DFT results

- gas-phase ligand exchange Cu(iPr-amd) + BH3 → CuH + BH2N(C(CH3)(NCH(CH3)2))(CH(CH3)2), iPr-amd: N,N'-diisopropylacetamidinate: PBE0-D3(BJ)//ωB97X-D3(BJ) (remark: not checked against measurements) reaction enthalpy at 298 K -110.0 kJ/mol
- bare tungsten(110), reaction EtI → C2H5* + I* (EtI = iodoethane), cell footprint 1.13 nm²: optB88-vdW//r2SCAN+rVV10 (remark: not checked against measurements) reaction energy (from the separated reactants to the adsorbed products) -3.10 eV
- clean (0001) surface of ruthenium, surface Ru atom (bonded to H and 9 Ru; level with the adsorbate-free surface's top heavy atom; one of 2 alike) beside reacted BuSH (split into C4H9S (on Ru) and H (on Ru)), surface coverage 0.99 nm⁻²: r2SCAN+rVV10 (remark: other products may be lower) bond length Ru-H 1.91 Å, shortest bond length Ru-Ru 2.57 Å, longest bond length Ru-Ru 2.73 Å
- single Mo atom adsorbed on monolayer 1T-SnS₂: r2SCAN+rVV10 (remark: this method missed its lab check on barriers; may depend on the cell and k-mesh; assumes that the spin changes freely along the path; functionals disagree on its spin) hopping diffusion barrier in the easiest direction 1.974 eV
- rutile-structured TiO₂ with Be-for-Ti and F-for-O substitutions (1 and 2, respectively, per 8-f.u. supercell), T = 0 K, single domain, strain fixed at the zero-stress geometry, most favorable configuration found, SG Cm, ideal rutile cell axes, a ≤ b: PBEsol (remark: the same calculation in r2SCAN+rVV10 missed its lab check; the cell is polar, so this may be a frozen ferroelectric's response; undoped rutile TiO2 comes out much too soft) mean static permittivity 80.8, static permittivity along a 78.4, static permittivity along b 64.5, static permittivity along c 99.6
- the aqueous cleavage of the Si-O bond of Si(CH3)3-OSi(OH)3 (a cluster model of a silylated oxide or low-k film) by water (helped by H3PO4), 3 further explicit waters, etchant at 1 mol/L, direct path with no adduct: r2SCAN-D4/SMD//B3LYP-D4 (remark: this method missed its lab check) Gibbs energy barrier at 25 °C (largest rise from the reactants or any minimum reached first) 95.8 kJ/mol, log10 of the Eyring rate per bond in s⁻¹ (25 °C, 1 mol/L of etchant) -4.0
- LaRu₄B₄ in P4₂/n, crystal structure from r2SCAN: r2SCAN mean Fermi velocity 2.00 ×10⁵ m/s
- the aqueous equilibrium [Sr(H2O)9]²⁺ + C2H3O2⁻ ⇌ [Sr(C2H3O2)(H2O)8]⁺ + H2O, ligand, in any protonation state: acetate: ωB97M-V/SMD//B3LYP-D4 with 12 explicit outer waters (remark: this method missed its lab check; the method's mean absolute error on like measurements is 1.8 log units) log10 of the binding constant at 25 °C 1.2, standard Gibbs energy of reaction at 25 °C -6.7 kJ/mol
- a-In-Zn-O (cation ratio In:Zn = 1:3), O atom (bonded to 1 In and 3 Zn; 3.59 Å from the defect) at interstitial H (charge -1; as a hydroxyl; nearest metals Zn at 2.4 Å, Zn at 2.4 Å, In at 2.5 Å, In at 2.6 Å and Zn at 3.4 Å): r2SCAN (remark: not checked against measurements; a learned potential made the glass; it may ionize in a larger cell; metals trap two of the electrons, and in HSE06 such forms are almost never as stable as charge +1; without the cell's charged background, about 0.2 eV higher per unit of positive charge; with the core hole its sign may differ) initial-state O 1s binding-energy shift (relative to its element's mean in the defect-free film) 0.13 eV, initial-state O 1s binding-energy shift (relative to the same atom without the defect) -0.08 eV
- H-covered Si(001)-2×1, band of the Si-H stretch of SiH bonded to B and two Si (one mode per cell) at the reacting site after the step BH3(g) + H* → BH2* + H2(g) (at a surface Si atom), 2.4 nm² cell: PBEsol (remark: the product may have lower forms) harmonic wavenumber 2048 cm-1
- cadmium–hafnium neutral-atom pair in isolation, ΔE = E_pair − ΣE_atom, lowest electronic state identified: scalar-relativistic CCSD(T) (remark: not checked against measurements; lacks spin-orbit coupling, which matters here) interaction energy (1.8 Å apart) 10.71 eV, interaction energy (2 Å apart) 4.765 eV, interaction energy (2.2 Å apart) 2.184 eV, interaction energy (2.4 Å apart) 0.748 eV, interaction energy (2.6 Å apart) 0.118 eV, interaction energy (2.8 Å apart) -0.124 eV
- gaseous SiH2, name: silylene: B2GP-PLYP-D3(BJ)//ωB97X-D3(BJ) vertical ionization energy 9.33 eV, adiabatic ionization energy 8.90 eV, adiabatic electron affinity 1.03 eV
- the reaction CH2CHCH2* + O* → CH2CCH2* + OH* on Mo(321): r2SCAN+rVV10//rev-vdW-DF2 (remark: not checked against measurements) reaction energy (each species adsorbed separately) 0.66 eV
- clean (111) surface of iridium, surface Ir atom (bonded to 9 Ir, and to Cl of the adsorbate; level with the adsorbate-free surface's top heavy atom; one of 3 alike) beside the adsorbed product of the step MoO2Cl2 → MoO2Cl* + Cl*, surface coverage 0.98 nm⁻²: RPBE ΔSCF on r2SCAN+rVV10 geometries (remark: its lab check passed, but had no case like this; the product may have lower forms) core-level Ir 4f7/2 binding energy (from the Fermi level, calibrated to one measured line) 60.45 eV, core-level Ir 4f7/2 binding-energy shift (relative to the substrate's own line) -0.35 eV
- the aqueous cleavage of the Si-Si bond of Si(OH)3-SiH3 (a cluster model of silicon) by HF2⁻ with NH4⁺, 3 further explicit waters, etchant at 1 mol/L, its parts already together, associative path: r2SCAN-D4/SMD//B3LYP-D4 (remark: this method missed its lab check) Gibbs energy of the reactant complex relative to the separated reactants (25 °C) 7.4 kJ/mol, Gibbs energy of the first transition state relative to the separated reactants (Si-F forms, 25 °C) 37.2 kJ/mol, Gibbs energy of the first intermediate relative to the separated reactants (adduct, 25 °C) 21.7 kJ/mol, Gibbs energy of the second transition state relative to the separated reactants (Si-Si breaks, 25 °C) 59.5 kJ/mol, Gibbs energy of the second intermediate relative to the separated reactants (with the bond broken and a new group on the center, 25 °C) 32.3 kJ/mol, Gibbs energy of the third transition state relative to the separated reactants (Si-F forms and H transfer, 25 °C) 71.6 kJ/mol
- 3C-SiC in F-43m, interstitial Ta, charge +3: PBEsol (remark: from a small supercell, whose images affect the defect strongly) distance from Ta to C (the nearest C) 1.88 Å, distance from Ta to Si (the 2 nearest Si) 2.25 Å, distance from Ta to C (the 2nd to 5th nearest C) 2.27 Å, distance from Ta to Si (the 3rd to 4th nearest Si) 2.47 Å
- diffusion of the W vacancy in bulk C11b WSi2: r2SCAN (remark: not checked against measurements) migration barrier 6.40 eV
- α-In₂Se₃-structured Ga₂S₃ single layer, with +1% biaxial strain applied, after relaxing an initially polar structure, 4-fold metal sites below 6-fold metal sites: PBEsol in Quantum ESPRESSO on VASP's geometries (remark: not checked against measurements) out-of-plane 2D polarization (positive upward) -12.61 pC/m
- gaseous SnF4(PH3), name: tetrafluoro(phosphine)tin: ωB97X-D3(BJ) zero-point energy 0.970 eV
- MgO, N_O, lowest-energy structure taken separately for each charge: HSE06 (remark: not checked against measurements) relaxation volume (charge -1, Fermi level at the valence band top) 5.0 Å³, relaxation volume (charge -1, Fermi level at the conduction band bottom) -5.4 Å³, slope of the formation energy with tensile biaxial strain in the (001) plane (charge -1, Fermi level at the valence band top) -71 meV/%, slope of the formation energy with tensile strain under uniaxial stress along [110] (charge -1, Fermi level at the valence band top) -34 meV/%
- GaN, Pb_Ga, defect charge +1, concentration 1e20 cm⁻³, carrier-phonon scattering not included: PBEsol (partly with r2SCAN force constants) + T-matrix and Boltzmann transport (remark: the same calculation in r2SCAN missed its lab check on dopants that give free carriers; the defect's scattering is probably a little low; from a small supercell, whose images affect the defect strongly) mean phonon-defect scattering rate (1 THz) 0.28 ns⁻¹, mean phonon-defect scattering rate (1.5 THz) 2.2 ns⁻¹, mean phonon-defect scattering rate (2 THz) 15 ns⁻¹, mean phonon-defect scattering rate (3 THz) 200 ns⁻¹, mean phonon-defect scattering rate (4 THz) 46 ns⁻¹, mean phonon-defect scattering rate (6 THz) 39 ns⁻¹
- antipolar Pbca HfO₂ (011) slab in vacuum (3 cation layers), 10.0 x 5.2 x 5.0 Å reference cell for hkl, uncovered surfaces: one-shot HSE06 on r2SCAN+rVV10 orbitals and geometries (remark: not checked against measurements) energy of the crystal that it was cut from relative to the bulk monoclinic (P21/c) phase 56.9 meV per cation
- gas-phase dissociative ionization e⁻ + TeMeCl → TeMe⁺ + Cl + 2 e⁻: ωB97M-V//ωB97X-D3(BJ) (remark: not checked against measurements) thermochemical threshold energy at 0 K 10.97 eV
- Ru interstitial in a-Si₃N₄, charge +2, Fermi level at the gap centre, ⟨lowest-energy site⟩ averaged over the simulation cells: HSE06 on r2SCAN geometries (remark: not checked against measurements; a learned potential made the glass; the guest binds to a flaw of the glass in some cells) solution energy (against a free Ru atom) -2.34 eV